At the r²SCAN level, ZnGeO2 (space group Pca21) shows a magnetic moment of 0.00 Bohr magnetons per atom.
According to r2SCAN+rVV10, Al2Te4W (space group P422, no. 89) has a magnetic moment of 0.00 Bohr magnetons per atom.
According to HSE06+D3, zirconyl oxalate (space group C2/c, no. 15) has a magnetic moment of 0.00 Bohr magnetons per atom.
According to r²SCAN, Ag2HfSiO5 (space group Pna21) has a magnetic moment of 0.00 Bohr magnetons per atom.
At the r²SCAN level, Au2AgGa (space group P63/mmc) shows a magnetic moment of 0.00 Bohr magnetons per atom.
At the r2SCAN+rVV10 level, Cu3InO3 (space group P-1, no. 2) shows a magnetic moment of 0.00 Bohr magnetons per atom.
According to r²SCAN, AgFe2NaS4 (space group Pc, no. 7) has a magnetic moment of 1.25 Bohr magnetons per atom.
At the r²SCAN level, Pd13Te3 (space group Fd-3m, no. 227) shows a magnetic moment of 0.00 Bohr magnetons per atom.
At the r²SCAN level, SrZn (space group Cmcm, no. 63) (remark: the magnetic order is undecided) shows a magnetic moment of 0.07 Bohr magnetons per atom.
At the r²SCAN level, Mg5Si (space group P4/nmm, no. 129) shows a magnetic moment of 0.00 Bohr magnetons per atom.
According to r2SCAN+U, CdMn2O6U (space group P-1, no. 2) has a magnetic moment of 0.00 Bohr magnetons per atom.
According to r²SCAN, FeRh2 (space group I4/mmm) has a magnetic moment of 0.00 Bohr magnetons per atom.
At the r²SCAN level, BaO5Sb2Zn (space group Pbcm, no. 57) shows a magnetic moment of 0.00 Bohr magnetons per atom.
According to r²SCAN, Ba2RuNbO6 (space group Pm-3m) has a magnetic moment of 0.10 Bohr magnetons per atom.
According to r²SCAN, Al5PSr3 (space group Imm2, no. 44) has a magnetic moment of 0.00 Bohr magnetons per atom.
At the r²SCAN level, CoPd2Zr (space group P3m1, no. 156) (remark: the magnetic order is undecided) shows a magnetic moment of 0.23 Bohr magnetons per atom.
According to r2SCAN+U, CuO12Ru3 (space group R3c, no. 161) (remark: the magnetic order is undecided) has a magnetic moment of 0.06 Bohr magnetons per atom.
At the r²SCAN level, Ir4MgNa (space group F-43m, no. 216) (remark: the magnetic order is undecided) shows a magnetic moment of 0.20 Bohr magnetons per atom.
At the r²SCAN level, Hf5Ti2B2 (space group P21) shows a magnetic moment of 0.00 Bohr magnetons per atom.
According to r²SCAN, Pt4Si (space group C2/m, no. 12) has a magnetic moment of 0.00 Bohr magnetons per atom.
At the r²SCAN level, MgNb2O4 (space group Pnnm, no. 58) shows a magnetic moment of 0.00 Bohr magnetons per atom.
At the r2SCAN+rVV10 level, Cu2Se3 (space group C2/m, no. 12) shows a magnetic moment of 0.00 Bohr magnetons per atom.
At the r2SCAN+rVV10 level, Al2Br6LaP (space group P2/c, no. 13) shows a magnetic moment of 0.00 Bohr magnetons per atom.
According to r²SCAN, Mo2CoNiPt3 (space group I4mm) (remark: the magnetic order is undecided) has a magnetic moment of 0.46 Bohr magnetons per atom.